DFT results

Within r²SCAN, cubic AlCuNiZn (#216) is found to have an avg. Bader vol. (Ni) of 15.4 Å3, an avg. Bader vol. (Cu) of 14.3 Å3, an avg. Bader vol. (Zn) of 11.8 Å3 and an avg. Bader vol. (Al) of 6.9 Å3. Within r²SCAN, monoclinic Ba2O6PaRb3 (#12) is found to have an avg. Bader vol. (Rb) of 26.3 Å3, an avg. Bader vol. (Ba) of 25.1 Å3, an avg. Bader vol. (Pa) of 16.2 Å3 and an avg. Bader vol. (O) of 17.2 Å3. Within r2SCAN+rVV10, cubic AsBr6CuFr2 (#225) is found to have an avg. Bader vol. (Fr) of 38.8 Å3, an avg. Bader vol. (Cu) of 12.9 Å3, an avg. Bader vol. (As) of 16.8 Å3 and an avg. Bader vol. (Br) of 32.7 Å3. orthorhombic AmO4Sr (#57) was studied in r²SCAN, where its avg. Bader vol. (Sr) equals 16.7 Å3, its avg. Bader vol. (Am) equals 13.8 Å3 and its avg. Bader vol. (O) equals 14.2 Å3. Within r²SCAN, hexagonal EuMgZn (#189) is found to have an avg. Bader vol. (Eu) of 24.0 Å3, an avg. Bader vol. (Mg) of 12.6 Å3 and an avg. Bader vol. (Zn) of 39.2 Å3. tetragonal Ag3AlBa2Ge4 (#115) was studied in r²SCAN, where its avg. Bader vol. (Ba) equals 25.9 Å3, its avg. Bader vol. (Ag) equals 21.9 Å3, its avg. Bader vol. (Al) equals 12.9 Å3 and its avg. Bader vol. (Ge) equals 24.6 Å3. Within r²SCAN, triclinic C3Te2Y8 (#2) is found to have an avg. Bader vol. (Y) of 22.2 Å3, an avg. Bader vol. (C) of 22.1 Å3 and an avg. Bader vol. (Te) of 45.6 Å3. orthorhombic Co4Ga3Sc2 (#64) was studied in r²SCAN, where its avg. Bader vol. (Sc) equals 11.2 Å3, its avg. Bader vol. (Co) equals 15.0 Å3 and its avg. Bader vol. (Ga) equals 15.7 Å3. tetragonal AlIr2Ti (#139) was studied in r²SCAN, where its avg. Bader vol. (Ir) equals 21.8 Å3, its avg. Bader vol. (Ti) equals 8.4 Å3 and its avg. Bader vol. (Al) equals 5.0 Å3. Within r²SCAN, hexagonal Al3PdSc3Si2 (#189) is found to have an avg. Bader vol. (Sc) of 11.4 Å3, an avg. Bader vol. (Pd) of 31.2 Å3, an avg. Bader vol. (Al) of 9.8 Å3 and an avg. Bader vol. (Si) of 29.3 Å3. cubic In12La4Pt (#229) was studied in r²SCAN, where its avg. Bader vol. (La) equals 24.3 Å3, its avg. Bader vol. (Pt) equals 26.5 Å3 and its avg. Bader vol. (In) equals 26.5 Å3. Within r²SCAN, tetragonal Al2Cu5Mn (#123) is found to have an avg. Bader vol. (Mn) of 11.6 Å3, an avg. Bader vol. (Cu) of 14.6 Å3 and an avg. Bader vol. (Al) of 7.8 Å3.